First-principles data

r²SCAN run on hexagonal boron nitride, complex formed by a C dopant on a B site and a Be dopant on a B site, at the measured lattice, charge 0, atom: Be with 3 N at 1.53 to 1.59 Å, part of the defect finished: Be Bader charge q (ground state) = 1.66 e
r²SCAN run on additional Be atom in organosilicate glass (SiCOH) with a 25% fraction of CH2 bridging groups, defect charge 0, ensemble average over cells (remark: the glass is a bond-switching model) finished: Bader charge of beryllium (Be) at the beginning of the diffusion hop = 1.71 e, total magnetic moment in the initial state of migration = 0.0 μ_B, d_min(Be–X), X = any atom, migration initial state = 1.37 Å, E_strain of the glass (initial state of migration) = 5.56 eV
r²SCAN run on β-gallium oxide, complex formed by a Ca dopant on a Ga site and a Be dopant on a Ga site, charge 0, on the Ga site with 4 O at 1.84 to 1.87 Å and the Ga site with 6 O at 1.94 to 2.08 Å, atom: Be with 4 O at 1.57 to 1.72 Å, part of the defect finished: Be Bader charge q (ground state) = 1.73 e
r²SCAN run on wurtzite gallium nitride [P6_3mc], complex formed by an interstitial Be atom and a B dopant on a Ga site, charge +2, atom: Be with 4 N at 1.64 to 1.86 Å, 1 B at 1.89 Å and 3 Ga at 2.30 to 2.46 Å, part of the defect finished: Be Bader charge q (ground state) = 1.69 e
r²SCAN run on molybdenum mononitride (MoN) [Pnma], interstitial Be atom finished: q_Bader(Be) = 1.61 e, μ(Be) = 0 μ_B, relaxation volume = 6.6 Å^3, minimum Be-N distance = 1.65 Å
r²SCAN run on 2H-aluminum nitride, complex formed by a S dopant on a N site and a Be dopant on an Al site, charge 0, atom: Be with 3 N at 1.76 to 1.77 Å and 1 S at 2.12 Å, part of the defect finished: Be Bader charge q (ground state) = 1.69 e
r²SCAN run on titanium nitride (TiN) [Fm-3m], vacancy-mediated migration of Be, occupying the N lattice site, associated with a missing N atom finished: Bader charge of Be in the lowest-energy configuration = -0.55 e, magnetic moment of Be in the lowest-energy state = 0 μ_B, relaxation volume in the lowest-energy state = 4.5 Å^3, shortest Be-Ti distance in the lowest-energy state = 2.13 Å